[HISS] monoclinic Rb4K2Fe2O5 (Cm): computed widest gap near the Fermi level = 3.470 eV, computed gap between filled and empty levels = 3.470 eV, largest spin moment on one atom = 3.360 μB
[HSE] zircon-type LuCrO4, neutral Lu monovacancy, 36 atoms/cell: density of states within about 0.4 eV of the Fermi level = 0.083 states/eV per atom, spin polarisation near the Fermi level = 47.97 %, net spin moment of the cell = 3 μB, largest spin moment on one atom = 1.511 μB
[r²SCAN] monoclinic La2PtSn2 (C2/m): lattice constant a = 11.44 Å, lattice constant b = 4.710 Å, lattice constant c = 11.57 Å, density = 8.573 g/cm³, mean distance to the nearest neighbour = 2.931 Å, β of the conventional cell = 118.0 °
[r²SCAN] Sc2SbSe (Pnma), (001) surface, 20.2 Å film: mean distance to the nearest neighbour = 2.681 Å, distance between the film's outermost nuclei = 19.24 Å, shortest distance between two atoms = 2.465 Å
[GGA-PBEsol] trigonal Fe2Ga3 (P-3m1): volume = 14.2 Å³ per atom
[DD-r2SCANH] tetragonal MgCd6ZnSe8 (P-42m), Sb at the Se position (next to 3 Cd and 1 Mg), 1 of 16 replaced (remark: doubtful): computed widest gap near the Fermi level = 0.641 eV, net spin moment of the cell = 1 μB, largest spin moment on one atom = 0.448 μB
[LDA] tetragonal Mg2Pt4AlSi3 (P-4m2), neutral Pt antisite on the Mg site, vs. pure elements, 40 atoms/cell (remark: doubtful: it includes the strain energy of another functional's geometry): formation energy = 0.84 eV
[r²SCAN] orthorhombic CsB3H8 (cesium octahydrotriborate) (Cmcm), neutral native H interstitial, 72 atoms/cell: net spin moment of the cell = 1 μB, largest spin moment on one atom = 0.132 μB
[r2SCAN+rVV10] CoPd2Ni5 (Immm): magnetic moment = 0.78 μB per atom
[rev-vdW-DF2] rhombohedral Rh (rhodium) (R-3m), (0001) surface plane, 13.1-Å-thick slab: density of states within about 0.2 eV of the Fermi level = 1.707 states/eV per atom
[AM05] hexagonal YNiP (P63/mmc), neutral C interstitial, vs. pure elements, 36 atoms/cell (remark: doubtful: it includes the strain energy of another functional's geometry): formation energy = 1.55 eV
[r2SCAN+rVV10] orthorhombic TaTiCo5Ru (Pmm2) (remark: doubtful: it includes the strain energy of another functional's geometry): energy of mixing from TaTiCo6 and TaTiRu6 in the Pmm2 structure = 108.3 meV/atom
[r²SCAN] (110)-oriented monoclinic Fe2Ir surface (C2/m), 7.9-Å-thick slab: surface energy = 2.79 J/m²
[MACE-MPA-0 (machine-learned potential)] rhombohedral Hf3ZrCN2 (R3m): lowest optical phonon at the zone centre (negative if imaginary) = 68.53 cm⁻¹
[GGA-PBEsol] orthorhombic AuAg5Zn6 (Cmmm), Ga at the Zn position (next to 6 Ag and 2 Au), 1 of 18 replaced: density of states within about 0.4 eV of the Fermi level = 0.237 states/eV per atom
[vdW-DF-C09] Sr2La4Sn3O2 (I4/mmm), (101) surface, 4.8 Å film (remark: doubtful: it includes the strain energy of another functional's geometry): surface energy = 0.93 J/m²
[HSE] monoclinic Ga3PAs2 (C2/m): computed band gap = 0.00 eV
[LDA] Ti3Al (P63/mmc), Cr substituting for Al, 1 in 6 (remark: doubtful): substitution energy = 2.24 eV
[HSE] cubic Be4CoAl (F-43m), Pd at the Co position, 1 of 8 replaced: computed widest gap near the Fermi level = 0.393 eV, computed gap between filled and empty levels = 0.000 eV
[LDA] rhombohedral ordered Sn0.125Ge0.875 (R3), neutral Ge monovacancy (site 3 of 3), supercell of 32 atoms, under germanium-rich conditions (remark: doubtful: it includes the strain energy of another functional's geometry): formation energy = 0.85 eV
[LDA] (11-20)-oriented rhombohedral KBiSSe surface (R3m), 4.2-Å-thick slab: ionization energy = 4.70 eV
[HISS] trigonal CaPdTeO6 (P312): computed band gap = 4.57 eV
[HSE] trigonal Cs2NaIrCl6 (P-3m1): lattice constant a = 7.374 Å, lattice constant c = 6.702 Å
[LDA] Mg2YAs2, (11-20) thin film, thickness: approx. 11 Å, indexing: ordered cell, substitution: Al for outermost Mg: work function = 4.25 eV